* dried amorphous SiO₂ substrate with exposed, strained silicon sites and 1.4 × 10¹⁴ free OH groups per cm², C atom (bonded to H and 2 C; one of 5 alike) of intact adsorbed benzaldehyde, coverage 0.69 per nm²: PBEsol ΔSCF on r2SCAN+rVV10 geometries (remark: not checked against measurements; one small patch, and a learned potential made the glass; the surface is metastable, as it has a lower form; at best metastable, as a reacted form is lower; less sure, as electrons probably drifted into a level that the hole pulls down) core-level C 1s binding-energy shift (relative to C bonded to H and 2 C in gaseous benzaldehyde, 1.39 and 1.39 Å from its heavy neighbours) 0.38 eV
* amorphous ternary oxide containing indium and zinc in a mole ratio of 1 to 3, O atom (bonded to 1 In and 3 Zn; 3.29 Å from the defect) at an O vacancy (charge +2; the missing O was bonded to 2 In and 2 Zn; nearest metals In at 2.2 Å, Zn at 2.5 Å, Zn at 2.5 Å, In at 2.7 Å and In at 3.2 Å): DFT-r2SCAN (remark: such values missed their lab check; a learned potential made the glass; the sign means little, as η is near 1) nuclear quadrupole coupling constant C_Q of ¹⁷O -4.33 MHz, quadrupolar asymmetry 0.93
* Si-I, Be_{Si}, net spin 0 μB at charge 0 and 1 μB at charge -1: DD-r2SCAN (remark: the spin is unsure; depends on the cell's size; such values missed their lab check) emission FWHM at 0 K for electron capture in charge state 0 0.02 eV, emission FWHM at 0 K for hole capture in charge state -1 0.03 eV
* the gas-phase dissociative ionization e⁻ + CrOCl3 → CrOCl2⁺ + Cl + 2 e⁻: r2SCAN-D4//ωB97X-D3(BJ) (remark: not checked against measurements) reaction threshold energy from thermochemistry at 0 K 12.77 eV
* a-InGaZnO₄ with OH coverage of 6.9 nm⁻², Cl atom (in ClMoO2; bonded to Mo; accepting an H bond from O) of the adsorbed product of the step O-H* + MoO2Cl2 → O-MoO2Cl* + HCl, coverage 0.86 per nm²: r2SCAN+rVV10 (remark: one small patch, and a learned potential made the glass; the surface is metastable, as it has a lower form; the product may have lower forms) bond length d(Cl-Mo) 2.34 Å, H···A contact length of the accepted hydrogen bond (D = O) 2.47 Å, perpendicular height above the outermost heavy atom of the adsorbate-free substrate 1.3 Å
* amorphous InGaZnO_x (In/Ga/Zn molar ratio 4/2/3), O atom (neighbours Zn at 1.97 Å (which has 4 O), Zn at 1.99 Å (4 O), In at 2.16 Å (6 O), In at 2.24 Å (6 O); H at 2.16 Å; 2.16 Å from the defect) at interstitial H (charge 0; as H on metal; nearest metals Zn at 1.8 Å, Ga at 2.6 Å, Zn at 2.8 Å, In at 2.8 Å and In at 3.1 Å): LAK on r2SCAN geometries (remark: a learned potential made the glass; the structure isn't a minimum in HSE06; this form is never the stable one in HSE06) ¹⁷O isotropic hyperfine coupling constant -77.0 MHz, smallest-magnitude principal component of the oxygen-17 hyperfine interaction -51.0 MHz, principal value of A(¹⁷O) with the second-largest magnitude -51.0 MHz, largest-magnitude principal component of the oxygen-17 hyperfine interaction -128 MHz
* tetragonal (P42/nmc) ZrO2 with Al on 6.25% of the cation sites, compensating vacancies on 1.56% of the O sites and uncompensated vacancies on 1.56% of the O sites, stress-free, one quasi-random Zr30Al2O62 cell: DFT-r2SCAN (remark: the same calculation in r2SCAN+rVV10 missed its lab check) ΔE relative to the polar Pca2_1 phase 11.7 meV per formula unit
* bare W(110), dicarbonyl(methylcyclopentadienyl)(nitrosyl)molybdenum adsorbed on a full inhibitor layer of (dimethylamino)trimethylsilane (bound by SiMe3(NMe2) → SiC5H14N* + ½ H2; 2.0 per nm²), 1.48 nm² cell, gas at 10 Pa: transition-state theory on optB88-vdW//r2SCAN+rVV10 (remark: not checked against measurements; with estimated vibrations) lg θeq for molecular adsorption at 250 °C, with no reactions considered -7.4